P diffusion along the (11-21)[1-100] symmetric tilt grain boundary in hcp Ru by RPBE (remark: the same calculation in r2SCAN missed its lab check) -> diffusion barrier of the P_RuV_Ru pair along [1-100] 1.38 eV, diffusion barrier of the P_RuV_Ru pair along [11-2-6] 1.44 eV, migration energy of the P interstitial or interstitialcy along [1-100] 0.92 eV, migration energy of the P interstitial or interstitialcy along [11-2-6] 1.05 eV